compound	symmetry	case	theory	remark	result
ZrHfN	No. 156	(11-20)-oriented surface, film thickness 8.1 Å	r²SCAN	-	work function 3.05 eV
Pt16Zn2Si9	No. 8	middle dopant pair	r²SCAN	doubtful: it includes the strain energy of another functional's geometry	defect pairing energy (negative when pairing is favourable) 0.367 eV
AlScY4O9	No. 14	-	GGA-PBEsol	-	bulk modulus 124 GPa
CuBaAs	No. 198	neutral O_i center, supercell size: 24 atoms, reference: pure elements	MACE-MPA-0 (machine-learned potential)	-	formation enthalpy -2.90 eV
PdAsO4	I41md	Pb substituting for As, 1 in 6	GGA-PBEsol	-	substitution energy E_sub 1.22 eV
Rb3TaS2Se2	Fmm2	neutral Xe interstitial, 32-atom cell, from the pure elements	r²SCAN	-	formation enthalpy 1.90 eV
Li2RaSnSe4	I-42m	(100) surface, 10.7 Å film	r²SCAN	-	CBM depth below vacuum 3.84 eV
Mg2InBi	P4/mmm	-	HSE	-	N(E) within ~0.4 eV of E_F 0.336 states/eV per atom